reaction of [Ni(H2O)6]²⁺ with NCS⁻ in water to give [Ni(NCS)(H2O)5]⁺ and H2O, ligand, in any protonation state: thiocyanate
functional: r2SCAN-D4/SMD//B3LYP-D4 with 12 explicit outer waters
remark: the same calculation in ωB97M-V/SMD missed its lab check; the method's mean absolute error on like measurements is 1.9 log units
log10 of the binding constant at 25 °C: 4.5

the aqueous equilibrium [Ca(H2O)9]²⁺ + C5H7O2⁻ ⇌ [Ca(C5H7O2)(H2O)5]⁺ + 4 H2O, ligand, in any protonation state: acetylacetonate
functional: ωB97M-V/C-PCM//B3LYP-D4 with no outer waters
remark: the same calculation in ωB97M-V/SMD missed its lab check
log10 of the binding constant at 25 °C: 14.5

[LaF3(H2O)5](aq) + F⁻(aq) ⇌ [LaF4(H2O)3]⁻(aq) + 2 H2O
functional: ωB97M-V/SMD//B3LYP-D4 with no outer waters
remark: this method missed its lab check; the method's mean absolute error on like measurements is 8.1 log units
log10 of the binding constant at 25 °C: 11.2
standard Gibbs energy of reaction at 25 °C: -64.2 kJ/mol

the aqueous equilibrium [Zn(H2O)6]²⁺ + C4H4O6²⁻ ⇌ [Zn(C4H4O6)(H2O)5] + H2O, ligand, in any protonation state: L-tartrate
functional: ωB97M-V/C-PCM//B3LYP-D4 with no outer waters
remark: the same calculation in ωB97M-V/SMD missed its lab check
log10 of the binding constant at 25 °C: 14.7

aqueous-phase ligand substitution [Cu(H2O)6]²⁺ + HO2⁻ → [Cu(HO2)(H2O)4]⁺ + 2 H2O, ligand, in any protonation state: peroxide
functional: PBE0-D3(BJ)/SMD//B3LYP-D4 with 12 explicit outer waters
remark: the same calculation in ωB97M-V/SMD missed its lab check; the method's mean absolute error on like measurements is 2.2 log units
log10 of the binding constant at 25 °C: 9.1

solution equilibrium Br^- + [Au(H2O)4]^3+ <=> [AuBr(H2O)3]^2+ + H2O with water as the solvent
functional: DLPNO-CCSD(T)/CBS//B3LYP-D4 plus ωB97M-V/SMD solvation with no outer waters
remark: the same calculation in ωB97M-V/SMD missed its lab check; the method's mean absolute error on like measurements is 9.5 log units
log10 of the binding constant at 25 °C: 31.5

aqueous complexation reaction Fe(CN)2(H2O)4⁺ + CN⁻ = Fe(CN)3(H2O)3⁰ + H2O, ligand, in any protonation state: cyanide
functional: r2SCAN-D4/SMD//B3LYP-D4 with 12 explicit outer waters
remark: the same calculation in ωB97M-V/SMD missed its lab check; the method's mean absolute error on like measurements is 1.9 log units
log10 of the binding constant at 25 °C: 16.8

the aqueous equilibrium [Zn(H2O)6]²⁺ + HO2⁻ ⇌ [Zn(HO2)(H2O)5]⁺ + H2O, ligand, in any protonation state: peroxide
functional: ωB97M-V/C-PCM//B3LYP-D4 with no outer waters
remark: the same calculation in ωB97M-V/SMD missed its lab check
log10 of the binding constant at 25 °C: 16.1